Computed values

NiSi (Pnma), free-standing (100) nanofilm (thickness 1.28 nm), atomic layers: 20, termination: Si on Ni (both surfaces), as-cut outer layer spacing: 0.87 Å, adsorbate: F (ordered, top surface), coverage: 5.4 atoms/nm²; r2SCAN (remark: not checked against measurements); E_ads per F atom (vs. ½ F2, negative = exothermic, ZPE excluded): -4.39 eV